Calculated properties

Within DFT-PBEsol, Ag5Cu [P4/mmm] is found to have an elastic constant C33 of 136.5 GPa, an elastic constant C44 of 49.59 GPa, a Poisson's ratio (Hill average) of 0.389, a longitudinal speed of sound in a polycrystal of 3.928 km/s, a transverse speed of sound in a polycrystal of 1.676 km/s and an elastic Debye temperature of 225.0 K.